First-principles data

An O atom (bonded to 2 Ga and 1 Zn; 2.63 Å from the defect) at an O vacancy holding one H (charge +1; as H on metal; the missing O was bonded to 1 In, 2 Ga and 1 Zn; nearest metals Ga at 1.8 Å, Zn at 2.1 Å, In at 2.3 Å, Ga at 2.3 Å and Ga at 3.4 Å) in a-InGaZnO4 was studied in r2SCAN (remark: not checked against measurements; a learned potential made the glass; without the cell's charged background, about 0.2 eV higher per unit of positive charge; with the core hole its sign may differ), where its initial-state O 1s core-level shift (CLS) from the mean O binding energy in the defect-free film equals -0.07 eV and its initial-state O 1s core-level binding energy shift relative to the same atom in the defect-free structure equals 0.36 eV.